1. monoclinic AsNaS₂ in P2₁/c: r²SCAN+rVV10 cohesive energy 3.30 eV per atom
2. monoclinic caustic potash in P2₁/c, r2SCAN-optimized structure: AFQMC cohesive energy 3.45 eV per atom [measured: KOH (P21/m): cohesive energy 980.82 kJ/mol, or 3.3885 eV per atom (enthalpy of atomisation at 298.15 K)]
3. hexagonal B₂Co₃Y in P6/mmm: r²SCAN+rVV10 cohesive energy 5.74 eV per atom
4. monoclinic B2S3 in P21/c: DFT (r2SCAN) cohesive energy 4.72 eV per atom [measured: B2S3 (phase not stated): cohesive energy 4.4 eV per atom (heats of formation)]
5. K3NaSn3Se8 in P4/nbm: r²SCAN+rVV10 cohesive energy 3.32 eV per atom
6. MoPt2-type Pt₂V: DFT (r2SCAN) cohesive energy 5.96 eV per atom
7. lacunar spinel GaS₈V₄ in F4̄3m: DFT (r2SCAN) cohesive energy 4.59 eV per atom
8. B1 rubidium bromide: DFT (r2SCAN) cohesive energy 3.03 eV per atom [measured: cohesive energy 3.05 eV per atom]